Calculated properties

vdW-DF-C09 predicts that the point defect V_Y (q = 0) in Y2NiAl4Si2 (I4/mmm, tetragonal) (36-atom cell) has a near-Fermi-level density of states (DOS, window half-width ≈ 0.4 eV) of 0.333 states/eV per atom. r2SCAN+rVV10 gives a (11-20)-oriented surface of Sr2P (R-3m, rhombohedral) (4.5 Å film) a near-Fermi-level density of states (DOS, window half-width ≈ 0.2 eV) of 0.577 states/eV per atom. HSE06 hybrid DFT gives the (100) surface of Mg8Pd2Sn3 (Cmmm) (4.3 Å film) (remark: doubtful: it includes the strain energy of another functional's geometry) a surface energy per unit area of 0.5 J m⁻². Experimentally, Cu2ZnSiS4 (Pmn21) has a band gap of 2.94 eV (orthorhombic, wurtzite-derived). CAM-B3LYP gives Cu2ZnSiS4 (Pmn21) a calculated widest DOS gap near the Fermi level EF of 5.510 eV and a calculated HOMO-LUMO gap of 5.510 eV. SCAN+rVV10 predicts that a (010)-oriented surface of Cd5S2Se2Te (Cm, monoclinic) (8.6 Å film) has an ionization potential (IP) of 6.0 eV. r2SCAN+SOC predicts that the (11-20) surface of BaSrPt2Ga2 (P-3m1) (10.9 Å film) (remark: doubtful: it includes the strain energy of another functional's geometry) has a surface energy per unit area of 0.9 J m⁻². SCAN+rVV10 gives a sheet of SnTe2 (R-3m) (2 layers) a cleaving energy of 0.4 J m⁻². DFT (PBEsol) predicts that a neutral Mg vacancy in Mg2Zr2Ti (I4/mmm) (65-atom cell) has a near-Fermi-level density of states (DOS, window half-width ≈ 0.4 eV) of 0.779 states/eV per atom. DFT (PBEsol) predicts that the point defect Sn_V in Ta5VCN5 (P3m1, trigonal) (1 in 4) has a substitution energy E_sub of 5.3 eV. r2SCAN meta-GGA gives a neutral Al-on-Pt antisite in Ru2Pt2NiAl5 (P4/mmm) (40-atom cell) a near-Fermi-level density of states (DOS, window half-width ≈ 0.4 eV) of 0.350 states/eV per atom. HSE06 hybrid DFT gives P substituting for As in SrZrAs2O8 (C2/m) (1 in 6) a calculated widest DOS gap near the Fermi level EF of 5.605 eV and a calculated HOMO-LUMO gap of 5.605 eV. PBEsol+SOC gives CuAlF6 (R-3) a calculated widest DOS gap near the Fermi level EF of 6.083 eV and a calculated HOMO-LUMO gap of 1.060 eV.